First-principles data

DFT (PBEsol) predicts that Ge₂SiN₄ in R3m has a V/N of 9.4 A^3/atom.